epsilon-FeSi-type nickel monosilicide, (001) facet, t_film = 6.7 Å by PBEsol -> ⟨dNN⟩ 2.298 Å, film thickness measured between the outermost atomic centers 5.302 Å, minimum interatomic distance 2.267 Å
SrSnP in P4/nmm, (100) facet, t_film = 10.8 Å by PBEsol -> ⟨dNN⟩ 2.631 Å, film thickness measured between the outermost atomic centers 8.596 Å, minimum interatomic distance 2.411 Å
BeMgO2 in P3m1, (11-20) facet, t_film = 6.1 Å by PBE -> ⟨dNN⟩ 1.651 Å, film thickness measured between the outermost atomic centers 4.875 Å, minimum interatomic distance 1.537 Å
PdNi2 in P-3m1, (10-10) facet, t_film = 9.1 Å by PBE -> ⟨dNN⟩ 2.458 Å, film thickness measured between the outermost atomic centers 7.610 Å, minimum interatomic distance 2.385 Å
trigonal platinum dibismuthide in P31m, (10-10) facet, t_film = 17.3 Å by PBE -> ⟨dNN⟩ 2.778 Å, film thickness measured between the outermost atomic centers 16.15 Å, minimum interatomic distance 2.705 Å
low cristobalite (silicon dioxide), (100) facet, t_film = 7.6 Å by PBEsol -> ⟨dNN⟩ 1.624 Å, film thickness measured between the outermost atomic centers 4.578 Å, minimum interatomic distance 1.618 Å
L12 Pt3Zn, (111) facet, t_film = 4.5 Å by PBEsol -> ⟨dNN⟩ 2.690 Å, film thickness measured between the outermost atomic centers 2.319 Å, minimum interatomic distance 2.676 Å
B2NP in R3m, (11-20) surface, 5.8 Å film by r2SCAN -> ⟨dNN⟩ 1.573 Å, film thickness measured between the outermost atomic centers 5.441 Å, minimum interatomic distance 1.433 Å
GaAl2N3 in Cmc21, (100) facet, t_film = 14.1 Å by PBEsol -> ⟨dNN⟩ 1.869 Å, film thickness measured between the outermost atomic centers 12.61 Å, minimum interatomic distance 1.790 Å
Y2O3 (yttrium(III) oxide), slab model of the (0001) surface, approximately 10 Å thick, with Al on the outermost Y sites by PBEsol -> ⟨dNN⟩ 2.045 Å, height difference Δz between the highest and lowest atoms 7.277 Å, shortest interatomic distance between a substituted site and the remainder of the film 1.728 Å
InS (indium monosulfide) in P63/mmc, isolated sheet, number of layers: 1 by PBE+D3(BJ) -> ⟨dNN⟩ 2.535 Å, height difference Δz between the highest and lowest atoms 5.193 Å, lattice parameter along the a axis 3.871 Å
Hf2CoAuSn2 in R3m, (11-20) facet, t_film = 4.4 Å by PBEsol -> ⟨dNN⟩ 2.499 Å, film thickness measured between the outermost atomic centers 2.799 Å, minimum interatomic distance 2.296 Å
ordered Mg0.5Zn0.5O in P3m1, (11-20) facet, t_film = 9.9 Å by PBE -> ⟨dNN⟩ 1.950 Å, film thickness measured between the outermost atomic centers 8.318 Å, minimum interatomic distance 1.888 Å
FeOCl (ferric oxychloride) in Pmmn, isolated sheet, 2L by rev-vdW-DF2 (remark: not the ground state) -> ⟨dNN⟩ 2.049 Å, height difference Δz between the highest and lowest atoms 12.98 Å, average interlayer spacing 7.828 Å
SnSi in I-4m2, (100) surface, 8.0 Å film by PBE -> ⟨dNN⟩ 2.746 Å, film thickness measured between the outermost atomic centers 5.575 Å, minimum interatomic distance 2.719 Å
RuCoGeSi, slab model of the (100) surface, thickness t ≈ 14 Å (ordered-cell indices), Pb substitution at the outermost Ge sites by PBEsol -> ⟨dNN⟩ 2.347 Å, height difference Δz between the highest and lowest atoms 13.91 Å, shortest interatomic distance between a substituted site and the remainder of the film 2.650 Å
L12 Ni3Pd in Pm-3m, (111) surface, 4.2 Å film by PBE -> ⟨dNN⟩ 2.476 Å, film thickness measured between the outermost atomic centers 2.344 Å, minimum interatomic distance 2.440 Å
Ta2C (tantalum hemicarbide), slab model of the (10-10) surface, approximately 8 Å thick, with V on the outermost Ta sites by PBE -> ⟨dNN⟩ 2.117 Å, height difference Δz between the highest and lowest atoms 6.409 Å, shortest interatomic distance between a substituted site and the remainder of the film 2.021 Å
Ag2CuSn in Pmn21, (100) surface, 6.9 Å film by PBEsol -> ⟨dNN⟩ 2.782 Å, film thickness measured between the outermost atomic centers 4.962 Å, minimum interatomic distance 2.724 Å
Ga2Al2N3P in P3m1, (11-20) surface, 5.0 Å film by PBE -> ⟨dNN⟩ 1.928 Å, film thickness measured between the outermost atomic centers 4.467 Å, minimum interatomic distance 1.811 Å
Nb3Te4 in P63/m, (0001) facet, t_film = 3.6 Å by PBE -> ⟨dNN⟩ 2.752 Å, film thickness measured between the outermost atomic centers 5.133 Å, minimum interatomic distance 2.748 Å
Fe4Ni in Fmmm, (010) facet, t_film = 7.8 Å by PBEsol -> ⟨dNN⟩ 2.402 Å, film thickness measured between the outermost atomic centers 5.897 Å, minimum interatomic distance 2.373 Å
AlB2-type scandium diboride, (11-20) facet, t_film = 6.3 Å by PBEsol -> ⟨dNN⟩ 1.942 Å, film thickness measured between the outermost atomic centers 4.900 Å, minimum interatomic distance 1.628 Å
Hf2Au in I4/mmm, (001) facet, t_film = 5.8 Å by PBEsol -> ⟨dNN⟩ 2.889 Å, film thickness measured between the outermost atomic centers 3.576 Å, minimum interatomic distance 2.889 Å